DFT results

When C12H14N4O6Hg in P-1 is calculated with rVV10, the bulk modulus is 17 GPa.
When Nb4GaO8 in F-43m, no. 216 is calculated with MACE-MPA-0 (machine-learned potential), the bulk modulus is 169 GPa.
We ran DFT-PBEsol on LiAl2NbO6 in R3, no. 146 and found that its bulk modulus is 167 GPa.
We ran PET-OMat-S (machine-learned potential) on Sc2Ir4SnGe in P4/nmm, no. 129 and found that its bulk modulus is 184 GPa.
We ran MACE-MPA-0+D3(BJ) (machine-learned potential) on Cd4AsSe2I in Ama2 and found that its bulk modulus is 39 GPa.
We ran PET-OMat-S (machine-learned potential) on Nb3Rh in Cmcm, no. 63 and found that its bulk modulus is 189 GPa.
We ran hybrid DFT (HSE06) on GaAl4As5 in I-4m2, no. 119 and found that its bulk modulus is 75 GPa.
We ran PET-OMat-S (machine-learned potential) on ScTaZr6 in P-6m2, no. 187 and found that its bulk modulus is 93 GPa.